* Ti₅Si₃ in P6₃/mcm, Hᵢ defect, in equilibrium with H₂ at 1 bar, compound phases excluded: DFT (r2SCAN) (remark: not checked against measurements; beyond the dilute limit, so only a formal value) log10 of the solubility in H atoms per host atom (100 °C) 4.8, log10 of the solubility in H atoms per host atom (400 °C) 0.8, log10 of the solubility in H atoms per host atom (800 °C) -0.9